Simulation summary

Q: What does transition-state theory on RPBE//r²SCAN+rVV10 give for the reaction O-H* + O-Ti(OEt)3* → (O)2Ti(OEt)2* + EtOH (later ligand exchange; following O-H* + Ti(OEt)4 → O-Ti(OEt)3* + EtOH; the grafted Ti is bonded to one O of the surface) on a-SiO2 (4.1 OH/nm²) (1.45 nm² cell) (remark: r2SCAN+rVV10 missed its lab check on barriers; may be largely strain; one patch of a glass that a learned potential made)?
A: The common logarithm of the barrier-crossing rate coefficient in s⁻¹ at 100 °C is -1.8, the common logarithm of the barrier-crossing rate coefficient in s⁻¹ at 200 °C is 1.2, the common logarithm of the barrier-crossing rate coefficient in s⁻¹ at 300 °C is 3.1 and the common logarithm of the barrier-crossing rate coefficient in s⁻¹ at 400 °C is 4.4.